Compound	Case	Functional	Remark	Activation energy from the adsorbed state [eV]	Transition-state energy relative to the separated reactants [eV]	Activation barrier for the reverse reaction, starting from the adsorbed products [eV]
low-cristobalite SiO<sub>2</sub>(101) carrying 4.9 single (Q³) SiOH groups per 100 Å²	reaction Ta-O-H* + InMe3 → Ta-O-InMe2* + CH4 (next cycle's ligand exchange; following O-H* + TaCl5 → O-TaCl4* + HCl and then O-TaCl4* + H2O → O-TaCl3(OH)* + HCl and then O-TaCl3(OH)* + H2O → O-TaCl2(OH)2* + HCl and then O-TaCl2(OH)2* + H2O → O-TaCl(OH)3* + HCl and then O-TaCl(OH)3* + H2O → O-Ta(OH)4* + HCl; the grafted Ta is bonded to one O and one OH of the surface), computational cell spanning 1.63 nm^2	HSE06-D3(BJ)//r2SCAN+rVV10	r2SCAN+rVV10 missed its lab check on barriers	0.33	-0.68	1.47